Relaxed structures from a DFT study of interstitial H near the interface of SiO2 on the polar faces of 4H-SiC (model 3)

They can include metastable forms and reference structures, such as a clean host or a free molecule. Learned potentials proposed many of the starting structures, and made any amorphous part.

A periodic cell (C182H17O124Si238, charge -1), relaxed in HSE06:
561
Lattice="10.6704 11.089 0 -11.524 11.089 0 -0.2774 0.1456 26.3739" pbc="T T T"
C 4.117 4.496 0.608
C 3.27 7.488 0.59
C 3.685 15.584 0.614
C 2.842 18.572 0.593
C -0.973 3.014 0.734
C 1.15 5.222 0.748
C -5.593 9.644 0.687
C 5.504 9.649 0.684
C -3.496 11.878 0.682
C 7.602 11.88 0.678
C -6.498 12.615 0.707
C 4.597 12.617 0.709
C -1.399 14.103 0.741
C -4.392 14.855 0.682
C 6.699 14.854 0.685
C 0.033 0.055 0.755
C 1.953 2.183 0.751
C -1.806 5.969 0.794
C -4.792 6.709 0.768
C 6.309 6.712 0.765
C 0.329 8.174 0.794
C -2.59 8.981 0.818
C 8.509 8.981 0.823
C -8.69 10.412 0.838
C 2.407 10.414 0.835
C -0.394 11.145 0.753
C 1.525 13.274 0.755
C 0.721 16.311 0.756
C -2.233 17.059 0.801
C -0.098 19.263 0.801
Si -7.814 13.841 1.243
Si 3.281 13.84 1.249
Si 0.722 3.498 1.342
Si -2.255 4.244 1.328
Si 2.86 5.742 1.271
Si -6.091 7.94 1.311
Si 5.007 7.943 1.305
Si -6.915 10.885 1.29
Si 4.181 10.887 1.29
Si -1.757 12.354 1.288
Si 9.341 12.356 1.286
Si -4.791 13.117 1.319
Si 6.304 13.117 1.319
Si 0.294 14.588 1.349
Si -2.68 15.333 1.331
Si -5.68 16.072 1.309
Si 5.413 16.071 1.313
Si 2.432 16.83 1.275
Si -0.11 6.457 1.373
Si -3.074 7.205 1.353
Si 2.024 8.662 1.379
Si -0.873 9.447 1.411
Si -3.925 10.182 1.377
Si 7.172 10.184 1.375
Si -0.538 17.547 1.379
Si -3.5 18.296 1.358
Si 1.598 19.749 1.381
Si -1.299 20.536 1.418
Si -9.902 11.636 1.629
Si 1.194 11.635 1.628
C 0.743 3.498 3.227
C -2.249 4.237 3.216
C 2.882 5.731 3.176
C -3.087 7.217 3.232
C -6.093 7.941 3.203
C 5.006 7.943 3.195
C -3.934 10.162 3.244
C 7.162 10.163 3.244
C -6.932 10.888 3.201
C 4.165 10.89 3.199
C -1.798 12.365 3.206
C 9.3 12.366 3.204
C -4.8 13.111 3.203
C 6.297 13.111 3.204
C -7.805 13.85 3.165
C 3.291 13.851 3.171
C 0.316 14.589 3.237
C -2.674 15.326 3.221
C -5.668 16.069 3.194
C 5.426 16.069 3.199
C 2.453 16.821 3.183
C -3.512 18.307 3.238
C -0.102 6.46 3.251
C 2.036 8.668 3.259
C -0.925 9.428 3.28
C -0.529 17.55 3.259
C 1.609 19.756 3.265
C -1.35 20.516 3.29
C -9.913 11.633 3.416
C 1.184 11.634 3.414
Si 2.453 4.001 3.828
Si -3.525 5.476 3.84
Si 4.581 6.218 3.832
Si -3.088 13.598 3.842
Si 8.009 13.599 3.841
Si -6.092 14.346 3.822
Si 5.006 14.345 3.824
Si 2.028 15.091 3.834
Si -3.953 16.565 3.842
Si 4.152 17.305 3.836
Si 0.308 1.797 3.913
Si -0.536 4.734 3.86
Si 1.607 6.945 3.874
Si -1.376 7.699 3.879
Si -4.378 8.432 3.853
Si 6.716 8.433 3.855
Si -7.358 9.17 3.865
Si 3.741 9.169 3.861
Si 0.761 9.887 3.946
Si -2.219 10.651 3.88
Si 8.875 10.654 3.879
Si -5.226 11.387 3.852
Si 5.87 11.387 3.851
Si -8.183 12.138 3.889
Si 2.914 12.137 3.891
Si -0.12 12.883 3.912
Si -0.963 15.826 3.866
Si 1.179 18.035 3.876
Si -1.803 18.787 3.886
Si 0.337 20.977 3.951
C 2.459 3.996 5.722
C -0.529 4.734 5.742
C -3.522 5.476 5.732
C 4.589 6.219 5.718
C -4.38 8.428 5.742
C 6.715 8.428 5.744
C 3.743 9.176 5.744
C -5.224 11.382 5.741
C 5.872 11.384 5.74
C -3.088 13.6 5.737
C 8.007 13.6 5.734
C -6.084 14.345 5.718
C 5.013 14.345 5.72
C 2.033 15.091 5.734
C -3.948 16.564 5.734
C 4.157 17.306 5.729
C 0.319 1.792 5.788
C 1.609 6.952 5.759
C -1.384 7.7 5.758
C -7.361 9.174 5.757
C 0.754 9.906 5.808
C -2.227 10.644 5.768
C 8.866 10.649 5.766
C -8.196 12.134 5.771
C 2.9 12.135 5.772
C -0.109 12.879 5.787
C -0.954 15.83 5.756
C 1.182 18.041 5.765
C -1.808 18.786 5.772
C 0.332 20.992 5.82
Si 6.296 13.11 6.35
Si -5.662 16.075 6.349
Si 5.438 16.073 6.349
Si 0.758 3.523 6.401
Si -2.233 4.243 6.356
Si 2.892 5.716 6.365
Si -0.109 6.461 6.375
Si -3.089 7.202 6.367
Si -6.085 7.937 6.372
Si 5.004 7.934 6.387
Si 2.043 8.681 6.398
Si -0.948 9.408 6.431
Si -3.939 10.147 6.373
Si 7.152 10.147 6.373
Si -6.927 10.894 6.384
Si 4.171 10.891 6.384
Si -9.916 11.646 6.407
Si 1.181 11.64 6.406
Si -1.812 12.369 6.387
Si 9.286 12.376 6.386
Si -4.803 13.111 6.35
Si -7.786 13.865 6.369
Si 3.313 13.862 6.37
Si 0.329 14.603 6.386
Si -2.662 15.332 6.357
Si 2.459 16.811 6.376
Si -0.525 17.555 6.389
Si -3.522 18.29 6.37
Si 1.612 19.76 6.411
Si -1.384 20.506 6.414
C -2.233 4.241 8.235
C 2.917 5.691 8.223
C -0.146 6.457 8.226
C -3.094 7.204 8.248
C 2.052 8.734 8.249
C -4.802 13.105 8.23
C 6.294 13.108 8.229
C -7.788 13.853 8.247
C 3.306 13.863 8.248
C -2.649 15.335 8.236
C -5.653 16.071 8.232
C 5.434 16.074 8.233
C -3.515 18.291 8.25
C 0.768 3.541 8.283
C -6.092 7.933 8.257
C 4.983 7.926 8.268
C -0.928 9.396 8.314
C -3.936 10.136 8.257
C 7.153 10.139 8.257
C -6.933 10.888 8.263
C 4.17 10.899 8.262
C -9.919 11.647 8.298
C 1.176 11.654 8.296
C -1.804 12.364 8.258
C 9.29 12.372 8.258
C 0.335 14.606 8.272
C 2.454 16.814 8.264
C -0.518 17.566 8.277
C 1.607 19.765 8.297
C -1.381 20.51 8.302
Si -3.94 3.75 8.829
Si -4.366 14.842 8.829
Si -0.108 0.062 8.927
Si 2.033 2.3 8.914
Si -0.936 3.014 8.869
Si 4.157 4.484 8.873
Si 1.202 5.342 8.936
Si -1.807 5.976 8.864
Si -4.79 6.714 8.862
Si 6.29 6.719 8.861
Si 3.201 7.413 8.947
Si -2.632 8.911 8.916
Si 5.434 9.642 8.879
Si -5.648 9.655 8.88
Si -8.64 10.405 8.914
Si 2.461 10.413 8.902
Si -0.531 11.124 8.927
Si -3.512 11.867 8.857
Si 7.582 11.87 8.857
Si -6.521 12.623 8.866
Si 4.58 12.625 8.867
Si 1.612 13.373 8.915
Si -1.376 14.087 8.87
Si 3.726 15.578 8.883
Si 0.752 16.33 8.909
Si -2.228 17.069 8.876
Si 2.878 18.529 8.919
Si -0.099 19.287 8.942
Si -3.084 20.004 8.916
Si 0.416 8.112 8.969
H 1.593 6.967 9.543
C -3.935 3.754 10.691
C -4.781 6.715 10.738
C -3.521 11.857 10.728
C 7.576 11.857 10.728
C -6.53 12.622 10.749
C 4.567 12.625 10.749
C -1.375 14.082 10.747
C -4.361 14.843 10.691
C -5.203 17.804 10.741
C -0.115 0.066 10.837
C -0.95 2.99 10.75
C 4.145 4.487 10.772
C 1.17 5.222 10.838
C -1.78 5.983 10.754
C -2.643 8.905 10.832
C -5.655 9.649 10.764
C 5.444 9.651 10.767
C -8.642 10.405 10.807
C 2.456 10.409 10.804
C -0.542 11.157 10.84
C -9.478 13.375 10.825
C 1.618 13.38 10.823
C 3.717 15.579 10.775
C 0.749 16.333 10.807
C -2.204 17.073 10.759
C 2.871 18.522 10.827
C -3.068 19.993 10.829
C 3.318 7.439 10.859
C 0.325 8.223 10.893
C -0.091 19.3 10.861
Si -2.214 4.249 11.297
Si -5.222 4.986 11.292
Si -4.802 13.11 11.269
Si 6.295 13.11 11.27
Si -2.644 15.336 11.297
Si -5.653 16.076 11.292
Si 0.737 3.51 11.414
Si -3.071 7.158 11.424
Si -6.073 7.918 11.38
Si 5.03 7.92 11.391
Si -3.942 10.137 11.377
Si 7.153 10.139 11.377
Si -6.926 10.892 11.382
Si 4.17 10.89 11.382
Si 1.18 11.647 11.429
Si -9.917 11.65 11.431
Si -1.857 12.382 11.418
Si 9.238 12.385 11.418
Si 0.312 14.606 11.402
Si -3.502 18.247 11.426
Si 2.869 5.704 11.477
Si -0.084 6.48 11.466
Si -9.048 8.698 11.485
Si 2.05 8.697 11.496
Si -0.951 9.442 11.518
Si -7.764 13.87 11.458
Si 3.334 13.868 11.46
Si 2.445 16.792 11.467
Si -0.514 17.569 11.455
Si -1.376 20.529 11.507
C -2.187 4.26 13.121
C -5.241 4.992 13.107
C -4.808 13.089 13.078
C 6.29 13.089 13.079
C -2.615 15.349 13.119
C -5.668 16.081 13.107
C 0.707 3.517 13.297
C -6.068 7.884 13.254
C 5.037 7.886 13.267
C -3.957 10.114 13.253
C 7.143 10.113 13.253
C -6.906 10.887 13.267
C 4.193 10.888 13.268
C -9.918 11.682 13.315
C 1.18 11.685 13.315
C -1.915 12.398 13.346
C 9.183 12.396 13.346
C 0.282 14.614 13.283
C 2.866 5.679 13.443
C -0.064 6.493 13.39
C -3.07 7.109 13.352
C -9.014 8.727 13.421
C 2.085 8.732 13.437
C -7.727 13.875 13.443
C 3.37 13.876 13.44
C 2.438 16.77 13.426
C -0.487 17.583 13.374
C -3.494 18.198 13.353
C -0.946 9.47 13.483
C -1.368 20.555 13.469
Si 0.238 1.799 13.837
Si -2.815 2.662 13.841
Si -4.354 8.355 13.827
Si 6.746 8.356 13.834
Si -5.199 11.427 13.759
Si 5.9 11.426 13.759
Si -0.188 12.891 13.829
Si -3.242 13.75 13.84
Si 4.207 17.231 13.848
Si -0.582 4.766 13.884
Si -3.56 5.269 13.86
Si 4.635 6.144 13.854
Si -8.163 12.118 13.907
Si 2.935 12.117 13.907
Si -5.875 14.395 13.87
Si 5.223 14.395 13.87
Si -1.01 15.857 13.875
Si -3.988 16.357 13.861
Si 2.388 3.917 14.035
Si 1.65 7.003 14.034
Si -1.385 7.69 14.009
Si -7.239 9.165 13.95
Si 3.861 9.166 13.958
Si -2.32 10.668 13.99
Si 8.778 10.668 13.985
Si 1.963 15.008 14.026
Si 1.224 18.091 14.025
Si -1.809 18.778 14.001
Si -10.289 9.999 14.057
Si 0.806 10.001 14.064
C -3.935 3.736 15.083
C -4.36 14.824 15.083
O 6.028 11.649 15.375
O -5.077 11.652 15.376
O -0.335 12.967 15.441
O 0.09 1.86 15.45
O -0.887 4.834 15.519
O -6.245 5.937 15.461
O 4.868 5.939 15.467
H -1.417 7.659 15.492
O -4.387 8.254 15.453
O 6.725 8.258 15.461
O -8.104 11.934 15.531
O 2.995 11.941 15.532
O -1.313 15.933 15.508
H -1.824 18.748 15.483
O -6.865 9.141 15.582
O 4.243 9.146 15.59
O -2.644 10.688 15.625
O 8.462 10.684 15.621
O 2.05 3.633 15.67
O 1.764 7.204 15.675
O -10.082 10.248 15.704
O 1.01 10.261 15.711
O 1.622 14.735 15.66
O 1.342 18.29 15.665
H -3.931 3.729 16.168
H -4.357 14.818 16.167
Si -3.993 11.104 16.437
Si 7.114 11.104 16.436
Si 1.012 2.648 16.508
Si -5.542 8.742 16.472
Si 5.566 8.744 16.478
Si 0.587 13.749 16.502
Si -9.128 11.262 16.582
Si 1.968 11.272 16.584
Si -0.575 4.885 17.099
Si 4.72 6.051 17.058
Si -1.007 15.984 17.091
Si 4.286 17.135 17.054
Si 1.867 6.762 17.224
Si 1.438 17.854 17.219
O -4.799 9.948 17.26
O 6.31 9.951 17.265
O -9.82 12.538 17.328
O 1.279 12.554 17.324
O 0.006 3.429 17.505
O 0.602 5.866 17.509
O 3.188 5.891 17.481
O -5.875 7.528 17.486
O 5.233 7.531 17.493
O -3.621 12.283 17.459
O 7.483 12.287 17.454
O -0.421 14.53 17.497
O 0.166 16.97 17.497
O 2.753 16.976 17.48
O -8.381 10.54 17.807
O 2.715 10.55 17.809
O -6.016 15.948 17.79
O 5.077 15.945 17.785
O -1.757 5.493 18.032
O -2.192 16.591 18.021
O 1.83 7.853 18.419
O 1.402 18.944 18.414
Si 7.179 12.749 18.947
Si -3.921 12.749 18.951
O -4.485 14.26 18.998
O 6.615 14.261 18.996
Si -5.793 15.189 19.193
Si 5.307 15.189 19.19
Si -1.464 6.278 19.446
O -0.577 7.651 19.432
Si -8.514 10.539 19.418
Si 2.586 10.539 19.419
Si -1.892 17.367 19.44
O -1.006 18.741 19.43
O -7.048 14.264 19.626
O 4.051 14.266 19.628
Si 0.921 8.222 19.719
O -4.993 11.77 19.682
O 6.104 11.772 19.677
Si 0.494 19.311 19.716
O -9.933 9.832 19.834
O 1.167 9.833 19.836
O -2.528 12.684 19.776
O 8.572 12.672 19.769
O -7.263 9.626 19.916
O 3.838 9.623 19.912
O -2.916 6.703 19.991
O -3.342 17.783 19.999
O -8.458 12.034 20.058
O 2.645 12.032 20.062
O -5.095 5.221 20.319
O -5.524 16.305 20.326
O -0.692 5.191 20.381
O -1.111 16.272 20.359
O -5.219 7.872 20.503
O 5.882 7.866 20.513
Si -4.316 6.561 20.77
Si -7.674 13.273 20.755
Si 3.428 13.274 20.756
Si -4.742 17.642 20.778
Si -6.317 8.939 21.031
Si 4.782 8.938 21.031
O 1.37 7.632 21.17
O 0.946 18.719 21.167
Si -5.243 11.693 21.291
Si 5.857 11.692 21.286
Si -2.47 12.774 21.381
Si 8.637 12.751 21.375
O -5.508 10.162 21.739
O 5.59 10.162 21.735
O -6.498 12.63 21.664
O 4.607 12.633 21.664
O -8.593 14.149 21.746
O -1.64 3.15 21.805
Si -0.737 4.478 21.827
O 2.508 14.146 21.75
O -2.094 14.269 21.81
Si -1.163 15.58 21.814
O -7.276 8.135 22.04
O 3.819 8.14 22.041
O -1.407 11.744 22.012
O 9.69 11.708 22.002
O -3.923 12.334 21.971
O 7.181 12.325 21.966
O 2.799 5.709 22.096
O 2.37 16.793 22.093
O -3.977 6.385 22.345
Si 2.477 7.286 22.3
Si 2.052 18.37 22.297
O 0.707 4.149 22.439
O 0.277 15.231 22.426
O -4.402 17.458 22.354
Si 2.307 4.261 22.623
Si 1.876 15.346 22.62
O -1.473 5.498 22.816
O -1.875 16.634 22.787
O -2.347 9.644 23.276
O 8.773 9.608 23.278
Si -2.856 5.993 23.43
Si -3.27 17.067 23.427
Si 9.503 11.043 23.455
Si -1.6 11.069 23.459
O 2.029 7.607 23.859
O 1.606 18.686 23.859
O -11.223 11.042 24.125
O -0.131 11.05 24.125
O 2.717 4.19 24.202
O 2.273 15.279 24.203
O -2.418 7.282 24.279
O -2.88 18.345 24.312
Si -3.029 8.739 24.431
Si -3.457 19.818 24.439
O -3.393 4.952 24.511
O -4.633 8.616 24.538
O 6.461 8.645 24.533
O -2.507 11.927 24.473
O 8.586 11.892 24.464
O -3.755 15.974 24.482
O -6.244 15.23 24.618
O 4.828 15.178 24.63
O -7.122 9.095 24.696
O 3.969 9.111 24.695
O -5.135 11.092 24.682
O 5.943 11.123 24.685
O -4.409 13.507 24.679
O 6.75 13.535 24.672
O 4.073 6.406 24.766
O 3.65 17.478 24.769
Si 3.916 4.825 25.117
Si -7.921 7.721 25.059
Si 3.173 7.735 25.059
Si 3.479 15.898 25.12
Si -5.704 9.664 25.21
Si 5.386 9.686 25.207
Si -3.94 12.078 25.207
Si 7.162 12.086 25.202
Si -4.77 14.962 25.206
Si 6.316 14.966 25.211
Si -10.704 11.486 25.579
Si 0.392 11.492 25.579
O 1.364 1.965 25.725
O 0.934 13.061 25.729
O -2.549 9.416 25.807
O 8.556 9.405 25.812
O -9.357 10.553 25.804
O 1.739 10.561 25.801
H -1.218 3.181 26.011
H 0.818 5.361 26.024
H -5.053 6.855 26.048
H 6.053 6.858 26.045
H -6.766 12.742 25.983
H 4.325 12.747 25.985
H -1.642 14.27 26.017
H 0.389 16.45 26.032
H -2.053 6.131 26.08
H 0.051 8.332 26.072
H -2.48 17.224 26.086
H -0.378 19.42 26.079
